Simulation summary

Crystal & Theory & Remark & Density (d) [g/cm³] & Elastic modulus (E) [GPa] & Average coordination number & Average bond distance [Å] & ΔEf [eV per atom] \\
\hline
amorphous Ge17Se48Te35 & r²SCAN+rVV10 & a learned potential made the glass & 4.799 & 16.6 & 2.42 & 2.518 & -0.0489 \\
gallium-germanium-tellurium-sulfur glass (18 at.% Ga, 9 at.% Ge, 66 at.% Te and 7 at.% S) & r²SCAN+rVV10 & a learned potential made the glass & 5.227 & 22.8 & 2.77 & 2.639 & -0.134 \\